Computed values

r2SCAN+rVV10//rev-vdW-DF2 run on Al(CH₃)₃Cl(ads) → Al(CH₃)₂Cl(ads) + CH₃(ads) on NiAl(100) with Al termination (remark: this method puts whole depositions too far uphill; a bond is so stretched that an adsorbate may be little more than its pieces) finished: reaction energy with each species adsorbed separately = -0.70 eV
transition-state theory on rev-vdW-DF2//r2SCAN+rVV10 run on α-cristobalite SiO2(101) with 4.9 single silanols per nm², reaction O-SiHCl2* + H2O → O-SiCl2(OH)* + H2 (co-reactant's ligand exchange; following O-H* + SiHCl3 → O-SiHCl2* + HCl; the grafted Si is bonded to one O of the surface), 1.63 nm² cell (remark: r2SCAN+rVV10 missed its lab check on barriers) finished: log10 of the pseudo-first-order rate constant (s⁻¹) for reaction of a free site with the gas at 1 Torr and 100 °C = -6.8, log10 of the pseudo-first-order rate constant (s⁻¹) for reaction of a free site with the gas at 1 Torr and 200 °C = -5.3, log10 of the pseudo-first-order rate constant (s⁻¹) for reaction of a free site with the gas at 1 Torr and 300 °C = -4.3, log10 of the pseudo-first-order rate constant (s⁻¹) for reaction of a free site with the gas at 1 Torr and 400 °C = -3.6, log10(k/s⁻¹) from the adsorbed state at 100 °C = -4.3, log10(k/s⁻¹) from the adsorbed state at 200 °C = -1.1
r2SCAN+rVV10 run on clean Ge(111)-2×2 with adatoms, neutral S atom on Ge's site, 1.66 nm² cell (remark: the dopant has lost some of that site's bonds) finished: mean length of the S atom's bonds to the host (in an adatom's place) = 2.57 Å
r2SCAN on HSE06 geometries run on monoclinic ZrO₂, complex formed by a Ta-for-Zr substitution and a Ca-for-Zr substitution, charge -2, spin 1/2, about C1 symmetry, nucleus: Zr with 7 O at 2.06 to 2.27 Å, 3.43 Å from the atom with the most spin (remark: hardly checked against measurements for such a metal; the isotropic part lacks core polarization; in a test radical the isotropic part was over 25% off the all-electron value) finished: ⁹¹Zr dipolar hyperfine term T (A∥ = a_iso + 2T) = 0.48 MHz
LC-ωPBE-D3(BJ)/SMD//B3LYP-D4 with no outer waters run on the aqueous conversion of [Ta(C5H8NO4)(OH)4(H2O)] (octahedral, singlet, ligand bound by 1 carboxyl O, protonated at amine N) to [Ta(C5H7NO4)(OH)3] (octahedral, singlet, ligand bound by 1 amine N and 2 carboxyl O), balanced by liquid water; ligand, in any protonation state: L-glutamate (remark: not checked against measurements) finished: standard Gibbs energy change at 25 °C = -35.2 kJ mol⁻¹
r2SCAN+rVV10 run on freestanding GaN thin film with (0001) orientation and 6 cation layers derived from the wurtzite structure (P63mc), 2×2 slab, F⁻ on the positive side and H⁺ on the negative side, each at a coverage of 1 per 35 Å² (remark: not checked against measurements; the relaxation didn't fully converge; without spin, though a triplet is lower in r2SCAN+rVV10; it may have no barrier to the lower form; only metastable) finished: cation layer 1–2 spacing (numbering from the +P face) = 2.566 Å, cation layer 2–3 spacing (numbering from the +P face) = 2.586 Å, cation layer 3–4 spacing (numbering from the +P face) = 2.581 Å, cation layer 4–5 spacing (numbering from the +P face) = 2.584 Å, cation layer 5–6 spacing (numbering from the +P face) = 2.595 Å
DFT-r2SCAN run on zinc-blende AlSb, Si in an interstitial position, q = +2 finished: isotropic on-site force constant of Si = 2.5 eV/Å²
r2SCAN molecular dynamics run on cubic AlAs [F-43m], recoil event initiated on the arsenic sublattice, PKA coordinated by 4 Al, 144-atom supercell, 0 K, recoil direction [1 0.08 0.09], 55° from the direction to a bonded neighbor, impact parameter 1.5 Å with the Al atom 4.5 Å ahead finished: maximum displacement of the primary knock-on atom after a recoil of 6.91 eV = 1.67 Å, maximum displacement of the primary knock-on atom after a recoil of 8.29 eV = 1.96 Å, maximum displacement of the primary knock-on atom after a recoil of 9.95 eV = 2.47 Å, maximum displacement of the primary knock-on atom after a recoil of 11.9 eV = 3.02 Å, maximum displacement of the primary knock-on atom after a recoil of 13.1 eV = 3.29 Å, maximum displacement of the primary knock-on atom after a recoil of 14.3 eV = 4.15 Å
r2SCAN+rVV10 run on otherwise clean GaAs(110), strained by −3.0% in its plane, reaction CH3* + H* → CH4(g) (recombinative desorption) at two bonded surface atoms (Ga-CH3 and As-H), 1.27 nm² cell (remark: not checked against measurements) finished: energy change of reaction, final state = separated products = -0.23 eV, ΔE_r to the adsorbed product state, prior to desorption = -0.40 eV, desorption energy of the gaseous product = 0.17 eV
DFT-r2SCAN run on a-InZnO (In:Zn = 1:5), In atom (bonded to 5 O; to 6 O without the defect; 2.45 Å from the defect) at an O vacancy holding two H (charge 0; as two H on metals; the missing O was bonded to 2 In and 2 Zn; nearest metals Zn at 1.9 Å, In at 2.2 Å, In at 2.5 Å, Zn at 2.7 Å and Zn at 3.6 Å) (remark: such values missed their lab check, which had only other elements; a learned potential made the glass) finished: indium-115 quadrupolar coupling C_Q = -319 MHz, asymmetry η_Q of the quadrupole coupling tensor = 0.66
rev-vdW-DF2//r2SCAN+rVV10 run on otherwise clean Si(001) 2×1 surface with one P atom in the nearest equivalent outermost-layer site not bonded to the site, reaction SiH2Cl* → SiH2* + Cl* (decomposition of an adsorbed fragment; the group's Cl moves to a surface Si atom that is three or more bonds from its site, and its Si atom bonds to a surface Si atom that is two bonds from its site) at the two atoms of one dimer (Si-SiH2Cl and Si-Cl), 2.36 nm² surface cell (remark: r2SCAN+rVV10 missed its lab check on barriers; a state with two lone dangling bonds may have a lower, spin-polarized form; may be too high, as neighbouring dimers tilt alike at a saddle; the reference surface relaxed to a lower form) finished: E_a = 0.60 eV
PBEsol ΔSCF on r2SCAN+rVV10 geometries run on bare monoclinic-phase HfO₂ (001) substrate, surface O atom (bonded to 4 Hf; 2.7 Å below the adsorbate-free surface's top heavy atom) beside reacted XeF2 (split into Xe (on Hf) and 2 × F (on Hf)), 0.95 nm⁻² coverage (remark: its lab check passed, but had no case like this; the surface is metastable, as it has a lower form; other products may be lower) finished: binding energy E_b of the oxygen 1s level with respect to the vacuum level of the surface without adsorbates (calibrated to one measured line) = 536.23 eV, ΔBE(O 1s) vs. the substrate peak = 0.04 eV
PBEsol ΔSCF on r2SCAN+rVV10 geometries run on Ir(111)-(2×2)-O (θ = 1/4, fcc sites), Cl atom (bonded to Si, and to Ir of the surface) of intact adsorbed SiH3Cl, 0.98 nm⁻² coverage (remark: not checked against measurements; at best metastable, as a reacted form is lower) finished: Cl 2p3/2 binding energy shift relative to Cl bonded to Si in gas-phase SiH₃Cl (work function of the adsorbate-free surface added) = -0.94 eV
rev-vdW-DF2 run on reaction Ti(CH3CH(CH3)O)* → Ti(CH3CH(CH2)O)* + H* on Si/Ti-terminated Ti5Si3(0001) (remark: this method missed its lab check; the program warned about an electronic state) finished: activation energy from the adsorbed reactant = 0.62 eV
ωB97X-D3(BJ) run on reactant complex of the gas-phase oxidative addition Ru(Me-amd)2(CO) + CH4 → RuH(Me-amd)2(CH3)(CO), singlet; Me-amd: N,N'-dimethylacetamidinate finished: ΔS(298 K, 1 bar) relative to separated reactants = -109.8 J/(mol K), Hirshfeld charge of the first reactant fragment = -0.04 e
r2SCAN with semicore states run on a-InGaZnO (In:Ga:Zn = 2:3:1), In atom (bonded to 4 O at 2.01 to 2.12 Å), pristine structure from quench run 6 (remark: such values missed their lab check, which had only other elements; a learned potential made the glass) finished: indium-115 quadrupolar coupling C_Q = 217 MHz
HSE06 on r2SCAN geometries run on a-InGaZnO (In:Ga:Zn = 3:1:1), O atom (bonded to 4 In; 3.43 Å from the defect) at interstitial H (charge -1; as a hydroxyl; nearest metals In at 2.6 Å, Zn at 2.8 Å, In at 2.8 Å, In at 2.9 Å and In at 3.0 Å) (remark: such values missed their lab check; a learned potential made the glass; it may ionize in a larger cell; metals trap two of the electrons, and in HSE06 such forms are almost never as stable as charge +1; includes a lasting rearrangement of the glass; the sign means little, as η is near 1) finished: ¹⁷O quadrupole coupling C_Q (eQV_zz/h) = 2.04 MHz
binary-encounter-Bethe (BEB) theory on G0W0 levels//ωB97X-D3(BJ) run on gaseous IrCp(CNMe), name: (cyclopentadienyl)(methyl isocyanide)iridium (remark: not checked against measurements; a ground state's spin is unsure) finished: electron-impact total ionization cross section (TICS) at 50 eV = 27.8 Å², electron-impact total ionization cross section (TICS) at 70 eV = 28.7 Å², electron-impact total ionization cross section (TICS) at 100 eV = 27.5 Å², electron-impact total ionization cross section (TICS) at 200 eV = 21.6 Å², electron-impact total ionization cross section (TICS) at 500 eV = 12.6 Å², electron-impact total ionization cross section (TICS) at 1000 eV = 7.59 Å²
binary-encounter-Bethe (BEB) theory on G0W0 levels//ωB97X-D3(BJ) run on gaseous NFCl2, name: dichlorofluoroamine (remark: this method missed its lab check) finished: σ_max (total electron-impact ionization) = 9.19 Å²
RPBE on r2SCAN geometries run on an extra P atom in amorphous Ru50Ti50, relaxed from the largest voids, mean over sites (remark: the same calculation in r2SCAN missed its lab check; a learned potential made the glass; the glass settled further at some sites; single hops understate the barrier to diffusion) finished: lowest single-hop migration barrier = 0.89 eV
DFT-PBEsol run on cubic W [Im-3m], substitutional Re (W site) at the mixed-character 1/2⟨111⟩ dislocation with 71° between line and Burgers vector, dislocation with b = 1/2⟨111⟩ lying along ⟨111⟩ in the (110) slip plane, defect–image distance 8.2 Å along the line (remark: the same calculation in r2SCAN missed its lab check) finished: binding energy to the dislocation (positive = attractive) = 0.49 eV
DFT-HSE06 run on silicon vacancy (V_Si) in the vicinity of the Si(001)-Si₂N₂O interface, 7.8 Å into Si from interface 1, 4-fold Si-coordinated site (remark: one site in one model; a nearby site is lower; a lower state of another sort isn't counted; this method missed its lab check) finished: vertical charge transition level above the Si VBM (charge 0 → -1) = 1.09 eV, E_relax after vertical transition (0 → -1) = 0.32 eV, vertical charge transition level above the Si VBM (charge -1 → 0) = 0.40 eV, E_relax after vertical transition (-1 → 0) = 0.37 eV, offset ΔQ of the potential energy minima in the configuration coordinate diagram, 0/-1 = 7.3 amu^½ Å
DFT-PBEsol run on wurtzite ZnO with Ca on 50% of the cation sites, stress-free, one quasi-random Zn24Ca24O48 cell, single domain (remark: not checked against measurements) finished: e33 = 2.53 C/m², e31 = -0.54 C/m², e15 = -0.22 C/m², effective piezoelectric stress coefficient e31,f of a clamped film = -2.93 C/m²
r2SCAN+rVV10//rev-vdW-DF2 run on the reaction Ru(Me-amd)2(CO)2(g) → Ru(s) + 2 CH3CHNCH3(g) + CH2NH(g) + HCN(g) + 2 CO(g), Me-amd: N,N'-dimethylacetamidinate (remark: this method missed its lab check, putting depositions too far uphill) finished: ΔE_elec of reaction = 5.30 eV, ΔG at 200 °C with each gas at 1 bar = 1.22 eV, ΔG at 300 °C with each gas at 1 bar = 0.47 eV, ΔG at 400 °C with each gas at 1 bar = -0.28 eV
DFT-r2SCAN run on a-InGaO (In:Ga = 3:1), In atom (bonded to 5 O; 3.44 Å from the defect) at interstitial H (charge +1; as a hydroxyl; nearest metals In at 2.5 Å, In at 2.7 Å, In at 2.9 Å, In at 3.2 Å and In at 3.3 Å) (remark: not checked against measurements; a learned potential made the glass; without the cell's charged background, about 0.2 eV higher per unit of positive charge; with the core hole its sign may differ) finished: In 1s binding energy shift in the initial-state approximation, relative to the In mean in the pristine film = -0.15 eV, defect-induced initial-state shift in the In 1s binding energy of the same atom = 0.02 eV
optB88-vdW//rev-vdW-DF2 run on Si-terminated HfSi(210) (lattice constants b < c < a) with adsorbed SiH₃ (remark: the same calculation in rev-vdW-DF2 missed its lab check) finished: formation energy w.r.t. SiH₄(g) + H₂(g) = -0.89 eV
harmonic transition-state theory on rev-vdW-DF2 run on dissociation of adsorbed Al(CH₃)₃ to adsorbed Al(CH₃)₂ and CH₃ on the Mo(321) surface with (CH₃)₃CN preadsorbed at a coverage of 3.0 nm⁻², surface cell area 1.67 nm² (remark: this method missed its lab check on clean surfaces' barriers; the layer has a lower arrangement that the search missed; the layer rearranges into a higher form than its reference, and a lower one may exist; the search may have missed a lower arrangement of the layer; may be too fast, as any rise to the separated fragments isn't counted) finished: log10(s_r) at 300 °C, with s_r the reactive sticking coefficient without blocking by the layer = -0.1
BEEF-vdW on rev-vdW-DF2 geometries run on bare (111)-oriented aluminum surface, ordered monolayer of the thiol C8H18S (R-SH → RS* + ½ H2, R = octyl), 4.15 × 10¹⁴ molecules/cm², 2 per cell (remark: not checked against measurements) finished: substrate work function before coating = 4.27 eV
DD-r2SCAN run on hexagonal La2O3 [P-3m1], C on O's site, net spin 1 μB at charge +1 and 2 μB at charge 0, in a metastable form at charge 0 (remark: one charge is never the lowest (negative U)) finished: (+/0) charge transition level above the VBM = 4.86 eV, donor ionization energy (+/0) = 1.17 eV
DD-r2SCAN run on zinc-blende InP [F-43m], Ta on In's site, in its lowest form at each charge finished: isotropic elastic dipole in charge state +2 with the Fermi level at the VBM (positive for lattice expansion) = 0.3 eV
DFT-r2SCAN run on a regular Zn-O bond near the interface of amorphous HfO2 on amorphous InGaZn4O7, 1.9 Å into the amorphous InGaZn4O7 from interface 2, total charge 0, reaction: Zn-O + H2O → Zn-OH + H-O (remark: one path at one site in one model; the top is that of the reactants' approach, before the bond breaks; not checked against measurements) finished: activation energy of the forward reaction = 0.84 eV, reverse barrier = 0.37 eV
DFT-HSE06 run on interstitial H in amorphous Sn-Zn oxide (Sn:Zn = 1:2), mean over sites (remark: a learned potential made the glass; not checked against measurements; the RPA puts such levels lower in energy; some of its traps are shallow in r2SCAN, and may ionise in a larger cell) finished: (+/-) charge transition level below the CBM = -0.54 eV, CTL (+1/-1) depth from the CBM, including any downhill hop at each charge = -0.57 eV, position of the (+1/-1) defect level below the bottom of the conduction band (hydride centres only in the -1 state) = -0.87 eV